DFT results

Crystal & Symmetry & Method & Result \\
\hline
Y4SnSb2Se & P2/m & DFT-HSE06 & calculated VBM–CBM gap 0.00 eV \\
rhombohedral K$_{2}$LiAlF$_{6}$ & R$\bar{3}$m, no. 166 & DFT-r2SCAN & bulk modulus K 52 GPa \\